* (011) twin boundary of MnP-structure NiSi doped with N on an interstitial site, most stable interstitial site that displaces no host atom, one solute atom per 0.66 nm²: r²SCAN (remark: not checked against measurements) segregation energy referenced to an interstitial site in bulk NiSi (negative values favor segregation) -0.25 eV
* a-SiO2 surface at a coverage of 4.1 OH/nm², band of the bend of OH bonded to Si (mixed with the rock of CH3 bonded to C; rock of CH3 bonded to N; the highest in wavenumber of 3 such; 2 modes per cell) at the reacting site before the step (O)2Hf(NEtMe)2* + H2O → (O)2Hf(NEtMe)(OH)* + HNEtMe (earlier: Hf(NEtMe)4 binds at O-H and loses NEtMe as HNEtMe, then the grafted group loses NEtMe as HNEtMe to another O-H), computational cell 1.5 nm² in area: rev-vdW-DF2 (remark: such values missed their lab check in r2SCAN+rVV10; one small patch, and a learned potential made the glass) intensity-weighted average harmonic wavenumber 1058 cm^-1
* polar orthorhombic (Pca21) Hf0.5Zr0.5O2 with Ce on 12.5% of the cation sites, (111) epitaxial film, biaxial strain of -2%, alloy modelled by one Hf14Zr14Ce4O64 SQS, spatially uniform switching via a tetragonal structure: r²SCAN+rVV10 (remark: this method missed its lab check; real films switch at far lower fields) intrinsic Ec from the steepest slope of the path (forward) 7.0 MV/cm, intrinsic coercive field for backward switching, from the steepest slope of the energy path 7.7 MV/cm
* tetragonal moly disilicide (MoSi2) (No. 139), diffusion of interstitial Os: PBEsol on r²SCAN geometries (remark: not checked against measurements; may not be converged with the cell's size) transition-state solution energy of Os, highest saddle, vs. elemental bulk Os 8.60 eV
* MoCl4 + CH3CH2OH → Mo(CH3CH2O)Cl3 + HCl protolysis transition state in the gas phase, triplet pathway: ωB97X-D3(BJ) incipient H–Cl bond distance 1.47 Å, Mayer bond order (MBO) of the H–Cl bond being formed 0.63
* clean (-111)-oriented monoclinic ZrO2 surface, Ta atom (in C12H29N3Ta; bonded to 3 N, and to O of the surface) of reacted Ta(NtBu)(NEt2)3 (split into C12H29N3Ta (on O and Zr) and C4H10N (on Zr)), coverage = 0.56/nm2: r²SCAN+rVV10 (remark: other products may be lower) min. Ta-N bond distance 1.85 Å, maximum bond distance r_max(Ta–N) 1.99 Å, r(Ta_ads–O_surf) 1.86 Å, z coordinate relative to the highest non-hydrogen atom of the slab without adsorbate 1.9 Å
* reactant complex of the gas-phase reaction MoO2(acac)2 + cyclo[NHSiH2NHSiH2] → MoO2(cyclo[NSiH2NHSiH2])(acac) + Hacac, singlet; second reactant: a molecular model of a silazane ring of two Si; surface modeled: silicon nitride; Hacac: acetylacetone (enol), acac: acetylacetonate: ωB97X-D3(BJ) Mo–O distance (bond broken in the reaction) 2.00 Å, MBO of the Mo–O bond that breaks in the reaction 0.94, H–N distance (bond broken in the reaction) 1.01 Å, MBO of the H–N bond that breaks in the reaction 0.93, d(Mo–N) for the bond formed by the reaction 3.92 Å, Mayer bond order (MBO) of the Mo–N bond created during the reaction 0.00
* the aqueous cleavage of the Sc-O bond of Sc(OH)F(H2O)-OSc(OH)2(H2O) (a cluster model of Sc2O3) by acid hydrolysis with H3O⁺, 3 further explicit waters, etchant at 1 mol/L, hydrolysis: PBE0-D3(BJ)/SMD//B3LYP-D4 (remark: this method missed its lab check; the change with temperature is unreliable; the metal has fewer neighbors than in many solids, so may react far more easily than its film; the metal may hold too few waters; ωB97M-V's barriers on metals are below measured ones; forms with a further bridge, which can be much lower, were left out) log10 of the Eyring rate constant per bond (s⁻¹) at 80 °C and 1 M etchant 7.0, log10 of the Eyring rate constant per bond (s⁻¹) at 160 °C and 1 M etchant 8.0
* amorphous ternary oxide containing indium and gallium in a mole ratio of 2 to 1, O atom (bonded to 1 In and 2 Ga; 2.59 Å from the defect) at interstitial H (charge -1; as H on metal; nearest metals In at 1.8 Å, In at 2.3 Å, Ga at 2.5 Å, In at 3.2 Å and Ga at 3.5 Å): r²SCAN (remark: such values missed their lab check; a learned potential made the glass; usually not the lowest form at this charge) oxygen-17 quadrupolar coupling C_Q 5.41 MHz, ηQ 0.47
* oxidation of the Si–Ge bond in the SiGe cluster model SiH3-GeH3 by ClO⁻ in water, single-step oxidation in 1 M etchant, 3 extra water molecules treated explicitly: r²SCAN-D4/SMD//B3LYP-D4 (remark: this method missed its lab check; the change with temperature is unreliable; only the oxidant's O transfer was searched, and its Cl transfer may be much faster; ωB97M-V's barriers for Ge and SiGe are far above those from measured etch rates) log10 of the Eyring rate constant per bond (s⁻¹) at 80 °C and 1 M etchant 6.7
* Ge(111), with one H on each top Ge atom, reaction Ge-H* + ZnEt2 → Ge-ZnEt* + C2H6 (ligand exchange on a hydrogen-ended surface), 1.25 nm² cell: transition-state theory on ωB97M-V//r²SCAN+rVV10 (remark: not checked against measurements) log10(rate/s⁻¹) per free site from the gas at 1 Torr, 100 °C -12.3, log10(rate/s⁻¹) per free site from the gas at 1 Torr, 200 °C -9.5, log10(rate/s⁻¹) per free site from the gas at 1 Torr, 300 °C -7.6, log10(rate/s⁻¹) per free site from the gas at 1 Torr, 400 °C -6.2, log10 of the surface reaction rate constant in s⁻¹, starting from the adsorbed state, at 100 °C -5.9, log10 of the surface reaction rate constant in s⁻¹, starting from the adsorbed state, at 200 °C -2.0
* surface-fluorinated (-111)-oriented monoclinic HfO2 (fluorine areal density 18.3 nm⁻²), N atom (bonded to 2 C and Ta; N-C 1.45 to 1.46 Å, N-Ta 1.94 Å; one of 2 alike) of intact adsorbed Ta(NMe2)5, coverage = 0.76/nm2: HSE06 ΔSCF on r²SCAN+rVV10 geometries (remark: not checked against measurements; the surface is metastable, as it has a lower form; a bond of the surface opens) ΔBE(N 1s) referenced to N with 2 C neighbors and one Ta neighbor in gaseous Ta(NMe2)5, 5-atom average 3.66 eV
* tetrakis(dimethylamino)zirconium on the bare (111) face of Pd, adsorbed as the whole molecule, 0.95 per square nanometre: r²SCAN+rVV10 net Bader charge of the adsorbate 0.46 e, Φ(with adsorbate) − Φ(without adsorbate) -1.60 eV
* zinc blende gallium monoarsenide (No. 216), complex of a S-on-As substitution and H in an interstitial position (S_As–H_i), charge +1, spin 1/2, about C3v symmetry, nucleus: As with 4 Ga at 2.42 to 2.46 Å, 3.64 Å from the atom with the most spin, mean of 3 alike: PBEsol on HSE06 geometries (remark: this charge is never the stable one) eQV_zz/h at the ⁷⁵As nucleus 10.2 MHz, Voronoi spin population of the atom 0.007 electrons
* CO adsorbed on the clean IrO2(110) surface, adsorbed as the whole molecule, 0.83 per square nanometre: rev-vdW-DF2 (remark: the same calculation in r2SCAN+rVV10 missed its lab check; the thin slab distorts) E_ads (negative for stable adsorption) -2.41 eV
* (110) face of rutile TiO2 without adsorbates, etch step *TiCl + HCl(g) → *TiCl-Cl + H (on 1 O) (HCl splitting its H-Cl bond; once the site has reacted with 1 HCl), periodic surface cell, 1.15 nm² in area: r²SCAN+rVV10 (remark: other bonds change too; sensitive to the slab's thickness) zero-point correction to ΔEr, infinitely separated reactants to product 0.14 eV
* initially unpassivated silicon (111), 2×2 adatom model with rest atoms, after adsorbing 11.7 bromine atoms per nm², reaction 1/2 Br2(g) → Br(surface), periodic surface cell, 1.53 nm² in area: rev-vdW-DF2//r²SCAN+rVV10 (remark: r2SCAN+rVV10 missed its lab check on metals; a rebuilt layer, which a real surface needn't reach; this coverage is unstable against its neighbours, or a lower structure was missed) average ΔE of reaction over the coverage range from zero to the present coverage -1.64 eV, incremental reaction energy, averaged from 10.4 per nm² up to this coverage 0.18 eV
* gaseous SiH3Ph, name: phenylsilane: binary-encounter-Bethe (BEB) theory on G0W0 levels//ωB97X-D3(BJ) (remark: not checked against measurements) 70 eV total electron ionisation (EI) cross-section 18.4 Å², 100 eV total electron ionisation (EI) cross-section 17.6 Å², 200 eV total electron ionisation (EI) cross-section 13.6 Å², 500 eV total electron ionisation (EI) cross-section 7.84 Å², 1000 eV total electron ionisation (EI) cross-section 4.72 Å²
* an extra He atom in amorphous MoN, in one cell, at the most stable site, with nearby atoms N 2.21, N 2.28, N 2.30, N 2.36, N 2.41, N 2.46, Mo 2.60, Mo 2.65, Mo 2.74, Mo 2.79, Mo 2.82, Mo 2.85, Mo 3.04 Å away: r²SCAN (remark: a learned potential made the glass) He vib. freq. (lowest of 3, fixed host) 388 cm^-1, median of the three helium vibration frequencies in the frozen-host approximation 497 cm^-1, ν_max of the three He modes (host fixed) 581 cm^-1
* non-crystalline In–Ga–Zn oxide with [In]:[Ga]:[Zn] = 2:3:1, Ga atom (bonded to 5 O; 2.76 Å from the defect) at an O vacancy holding two H (charge +2; as one H on metal and a hydroxyl; the missing O was bonded to 1 In and 2 Ga; nearest metals Ga at 1.9 Å, In at 1.9 Å, Ga at 3.1 Å, Ga at 3.2 Å and Ga at 3.6 Å): HSE06 on r²SCAN geometries (remark: such values missed their lab check; a learned potential made the glass; includes a lasting rearrangement of the glass) ⁷¹Ga quadrupole coupling C_Q (eQV_zz/h) -18.5 MHz
* α-quartz germanium oxide, complex of a Hf-on-Ge substitution and a P-on-Ge substitution (Hf_Ge–P_Ge), charge 0, spin 1/2, about C1 symmetry, nucleus: Hf with 5 O at 1.92 to 2.23 Å, part of the defect, 4.63 Å from the atom with the most spin: HSE (remark: this charge is never the stable one; the isotropic part lacks core polarization) ¹⁷⁷Hf isotropic hyperfine parameter a_iso 6.74 MHz, ¹⁷⁷Hf dipolar HFC A_dip (A∥ = A_iso + 2A_dip) 0.60 MHz
* gaseous Se(SiMe3), name: (trimethylsilyl)selenium: binary-encounter-Bethe (BEB) theory on Hartree-Fock orbitals with an ωB97M-V threshold (remark: this method missed its lab check) maximum of the total ionization cross section σ_ion(E) for electron collisions 15.9 Å²
* amorphous ternary oxide containing indium and gallium in a mole ratio of 3 to 1, In atom (bonded to 5 O at 2.11 to 2.38 Å), quenched structure 7, no defects: r²SCAN with semicore states (remark: such values missed their lab check, which had only other elements; a learned potential made the glass; the sign means little, as η is near 1) indium-115 quadrupolar coupling C_Q 172 MHz
* β-Si3N4(0001) with surface densities of 6.0 nm⁻² OH and 6.0 nm⁻² NH, following replacement of 0.7 nm⁻² OH with Br, periodic surface cell, 1.50 nm² in area: r²SCAN+rVV10 (remark: the starting surface has a lower form) mean Bader charge before modification of surface Si bonded to 1 Br of the added atoms 3.25 e, ⟨q_Bader⟩ after modification, surface Si coordinated by 1 added Br 3.12 e, pre-modification average Si–N back-bond distance (bonds that remain unbroken) at surface Si sites that bind 1 added Br 1.724 Å, final mean length of surviving Si–N back bonds at surface Si coordinated by 1 added Br 1.715 Å